crystal	symmetry	case	theory	quadrupole coupling eQVzz/h of ⁶⁷Zn [MHz]	net spin on the atom (in its Voronoi cell) [electrons]
wurtzite ZnO	P6_3mc	palladium incorporated on the zinc sublattice, charge +1, spin 3/2, about C3v symmetry, nucleus: Zn with 4 O at 1.95 to 2.01 Å, 3.3 Å from the atom with the most spin, mean of 6 alike	DD-PBE0 on HSE06 geometries	10.3	0.005